Q: What does LDA give for As₂OSeS (#12) (remark: doubtful: it includes the strain energy of another functional's geometry)?
A: The mixing energy relative to As$_{2}$OS$_{2}$ and As$_{2}$OSe$_{2}$ in the C2/m structure is -4.934 meV per atom.